Computed values

According to r2SCAN, a thin (100)-oriented layer of intermetallic TiAl₄ (~11 Å thick ({210} of the parent cubic lattice)) has a density of states within about 0.2 eV of the Fermi level of 0.481 states/eV per atom.
At the r²SCAN+rVV10 level, a 2D sheet of TaMoS₄ (tantalum molybdenum sulfide) [Pmmn] (1 monolayer) shows a density of states within about 0.2 eV of the Fermi level of 0.374 states/eV per atom.
At the LDA level, a thin (001)-oriented layer of intermetallic HfNi (approx. thickness 8 Å, Zr instead of the outermost Hf) shows a density of states within about 0.2 eV of the Fermi level of 0.852 states/eV per atom.
At the LDA level, the (001) rock salt hafnium(III) nitride surface [Fm-3m] (film 6.8 angstroms in thickness) shows a density of states within about 0.2 eV of the Fermi level of 0.340 states/eV per atom.
At the r²SCAN+D3(BJ) level, the (110) intermetallic AuAlGa surface [F-43m] (film 4.3 angstroms in thickness) shows a density of states within about 0.2 eV of the Fermi level of 0.422 states/eV per atom.
According to PBEsol, HfTiGe2Si2 [C2] has a density of states within about 0.2 eV of the Fermi level of 0.340 states/eV per atom.
According to PBE, γ′-WCo₃ has a density of states within about 0.2 eV of the Fermi level of 0.692 states/eV per atom, a mean Fermi velocity of 2.369 10⁵ m/s, a spin polarisation near the Fermi level of -15.28 % and a largest spin moment on one atom of 0.311 μB.
At the PBEsol level, the (001) intermetallic Ni₃Sn₄ surface [C2/m] (film 15.0 angstroms in thickness) shows a density of states within about 0.2 eV of the Fermi level of 0.557 states/eV per atom.
At the LDA level, a (100) slab of PdNiSi₂ (palladium nickel silicide) [Pmn2₁] (film 8.5 angstroms in thickness) shows a density of states within about 0.2 eV of the Fermi level of 0.399 states/eV per atom.
At the r2SCAN level, the (110) surface of rock-salt ZrN [Fm-3m] (19.3 Å film) shows a density of states within about 0.2 eV of the Fermi level of 0.376 states/eV per atom.
According to PBE, a thin (001)-oriented layer of intermetallic FeCo₃ (t_film ≈ 8 Å, surface ∥ parent {111}_cubic, outermost Fe → Mn) has a density of states within about 0.2 eV of the Fermi level of 1.230 states/eV per atom, a spin polarisation near the Fermi level of -34.13 % and a largest spin moment on one atom of 2.809 μB.
According to PBEsol, MnHgSSe [P3m1] (remark: doubtful) has a density of states within about 0.2 eV of the Fermi level of 0.074 states/eV per atom and a spin polarisation near the Fermi level of 24.21 %.